First-principles data

NbRuCo4 (space group F-43m) by PBEsol → bulk modulus 240 GPa
Fe$_2$BiF$_9$ (space group P321, #150) by PET-OMat-S (machine-learned potential) (remark: not the ground state; doubtful: it relaxed to a cell whose proportions differ from the given one's by over 8%) → bulk modulus 14 GPa
Hg$_2$Cu$_9$Ge (space group P4/mmm, #123), on the lattice of Cu9Zn2Ge by PBEsol → bulk modulus 228 GPa
Ba2CdSeO6 (space group Fm-3m) by MACE-MPA-0 (machine-learned potential) → bulk modulus 93 GPa
HfRh (space group P4/mmm), on the lattice of TaRh by r²SCAN → bulk modulus 262 GPa
Pd$_8$SbP$_2$ (space group C2/m, #12) by PET-MAD-S 1.6 (machine-learned potential) → bulk modulus 149 GPa
HfTiS2Se2 (space group P2/m), on the lattice of HfZrS2Se2 by r²SCAN+D3(BJ) → bulk modulus 25 GPa
AlS$_2$ (space group P$\bar{1}$, #2) by rev-vdW-DF2 → bulk modulus 23 GPa
NiIrCoSi$_6$ (space group P3m1, #156) by MACE-MPA-0 (machine-learned potential) → bulk modulus 175 GPa
CoTa$_7$ (space group Im$\bar{3}$m, #229) by PBEsol → bulk modulus 211 GPa
Sr$_2$Te$_3$ (space group P$\bar{1}$, #2) by PBEsol → bulk modulus 29 GPa
NiPd$_2$CoFe$_4$ (space group I4/mmm, #139) by PBEsol → bulk modulus 207 GPa
ordered Hf$_{1.5}$Zr$_{0.5}$CTe (space group P3m1, #156) by PBEsol → bulk modulus 154 GPa
Ca2FeRu3Si2P2 (space group Ima2) by PET-OMat-S (machine-learned potential) → bulk modulus 112 GPa
CaBa$_2$O$_3$ (space group P$\bar{3}$m1, #164) by SevenNet-0+D3(BJ) (machine-learned potential) → bulk modulus 73 GPa
Sc$_4$BAs$_2$ (space group I4/mmm, #139) by PET-OMAD-S (machine-learned potential) → bulk modulus 83 GPa
In$_4$B$_3$P$_6$Sb (space group R3m, #160) by r²SCAN → bulk modulus 81 GPa
AgErLa$_2$ (space group I4/mmm, #139) by MACE-MPA-0 (machine-learned potential) → bulk modulus 40 GPa
ordered Mg$_{0.5}$Hg$_{0.5}$SnAs$_2$ (space group I$\bar{4}$, #82) by r²SCAN → bulk modulus 54 GPa
ZnPd2In (space group Fm-3m) by r²SCAN → bulk modulus 146 GPa
AgTiHf (space group I4mm, #107) by r²SCAN → bulk modulus 122 GPa
MnIrCoAl (space group P4/nmm) by r²SCAN → bulk modulus 177 GPa
Ni$_3$Pt$_4$Pd (space group I4/mmm, #139) by EAM (force field) → bulk modulus 230 GPa
Cu$_3$SrBaO$_5$ (space group C2/m, #12), C2/m order with 100% unlike pairs by SevenNet-l3i5 (machine-learned potential) → bulk modulus 92 GPa